crystal & symmetry & system & functional & remark & result & experiment \\
\hline
GaSc2Y3N6 & Cmmm, orthorhombic & - & PET-OMAD-S (machine-learned potential) & - & bulk modulus 168 GPa & - \\
VRbF3 & Pm-3m, cubic & - & PBEsol & - & energy of formation -2.60 eV/atom & - \\
Al4NPAs2 & I-4, tetragonal & - & PBE0 & - & calculated smallest direct gap 2.307 eV & - \\
CuGaSe2 & P-4m2 & - & B3PW91 & - & calculated band gap 1.22 eV & CuGaSe2 (chalcopyrite, I-42d): band gap 1.68 eV (300 K) \\
AgCu2Gd3O6 & C2/m, monoclinic & - & r²SCAN & - & volume 16.4 Å³/atom & - \\
Ni2Pt3Co3 & Fmmm, orthorhombic & - & PET-OMat-S (machine-learned potential) & doubtful: the cell and its end members may not have kept one structure & energy of mixing from Co3Ni and Pt3Ni in the Pm-3m structure -33.73 meV/atom & - \\
NbAuAl2 & P4/mmm & - & r²SCAN & - & lattice constant a 4.139 Å; lattice constant c 3.757 Å; density 8.869 g/cm³; mean distance to the nearest neighbour 2.795 Å; shortest distance from Al to its first shell of neighbours 2.795 Å; longest distance from Al to its first shell of neighbours 2.927 Å & - \\
Mo2MnVPt4 & Cmmm & - & N12 & - & net moment 0.28 μB/atom & - \\
AlInMgSe4 & I-4, tetragonal & (110) biaxial strain, ε = +0.5% & DD-RSH-CAM & - & calculated band gap 3.32 eV & - \\
MgK2BrClI2 & Immm, orthorhombic & - & r2SCAN+D4 & - & energy of formation -1.93 eV/atom & - \\
InAsS & P2_1/m, monoclinic & - & PET-OMAD-S (machine-learned potential) & - & shear modulus (Hill average) 30.54 GPa; Young's modulus (Hill average) 78.29 GPa; Poisson's ratio (Hill average) 0.282; longitudinal speed of sound in a polycrystal 4.183 km/s; transverse speed of sound in a polycrystal 2.305 km/s; elastic Debye temperature 275.7 K & - \\
NaSrIrH6 & P3m1 & - & PBEsol & - & lowest optical phonon at the zone centre (negative if imaginary) 90.91 cm⁻¹; mean electronic relative permittivity 4.286; long-wavelength refractive index (mean over directions) 2.070; birefringence (extraordinary less ordinary index) -0.136 & - \\
B2 IrAl & Pm-3m & +1.5% biaxial strain in the (110) plane & M06-SX & - & density of states within about 0.2 eV of the Fermi level 0.129 states/eV per atom; energy relative to the unstrained cell 7.529 meV/atom; mean in-plane stress, positive in tension 6.707 GPa & - \\
BaZrN2 & I-42d & - & SevenNet-0+D3(BJ) (machine-learned potential) & - & bulk modulus 67 GPa & - \\
SnMgCl6 & R-3, rhombohedral & - & PBEsol & without LO-TO splitting & top optical phonon 300 cm-1 & - \\
Zn2Zr7HfMg2 & I4mm, tetragonal & +2% uniaxial deformation along [001] & r²SCAN & - & lowest optical phonon at the zone centre (negative if imaginary) 74.63 cm⁻¹ & - \\